First-principles data

cubic AgCl6Cs2Gd (No. 225)
functional: r2SCAN
largest atomic moment: 6.94 μB
magnetisation: 0.26 T
lead of parallel spins over the best other order: 0.0 meV per magnetic atom